Computed values

1. Ge3La2Pt2 (P21/m), Y_La (9-fold site), 1/8 substitution: r²SCAN-L (remark: doubtful: it includes the strain energy of another functional's geometry) substitution energy E_sub 0.61 eV
2. PbHfO3 (lead hafnium oxide) (P-1), N_O (next to 3 Hf), 1/18 substitution: PBEsol (remark: doubtful: it relaxed to a cell whose proportions differ from the given one's by over 8%) substitution energy E_sub 4.81 eV
3. V3O7 (trivanadium heptaoxide) (Pmmn), Cl_O (site 1 of 3), 1/28 substitution: r²SCAN+D3(BJ) substitution energy E_sub 1.30 eV
4. Al4AsP3 (P3m1), Sb_As, 1/4 substitution: PBEsol+D3(BJ) substitution energy E_sub 1.09 eV
5. IrSn (P-3m1), Pt_Ir, 1/18 substitution: r2SCAN substitution energy E_sub -0.90 eV
6. AgAl5 (P3m1), In_Al (site 6 of 10), 1/40 substitution: HSE06 substitution energy E_sub 0.75 eV
7. Mg5GaSn (P4/mmm), Hg substituting for Ga, 1 in 8: HSE06 (remark: doubtful: it includes the strain energy of another functional's geometry) substitution energy E_sub -0.25 eV
8. CaHfPd6 (P4/mmm), Na_Ca, 1/4 substitution: PBEsol substitution energy E_sub 2.18 eV